According to r2SCAN, As4Hf2NiPd3Ti (#6) has a product of resistivity and electron mean free path along the least favourable axis of 239 ×10⁻¹⁶ Ω m².